HSE06 (partly with r2SCAN force constants) + T-matrix and Boltzmann transport run on diamond (C), substitutional Au, 1 × 10^20 defects per cm^3, each with charge -1 and 2 unpaired electrons, no phonon scattering by free carriers (remark: the same calculation in r2SCAN missed its lab check on dopants that give free carriers; leaves out scattering by the defect's spin or reorientation; rough, as its spin state depends on the k-points) finished: phonon thermal conductivity kph at 300 K for a Casimir length of 20 nm = 59.8 W/m·K, phonon thermal conductivity kph at 300 K for a Casimir length of 100 nm = 146 W/m·K, phonon thermal conductivity kph at 300 K for a Casimir length of 1000 nm = 233 W/m·K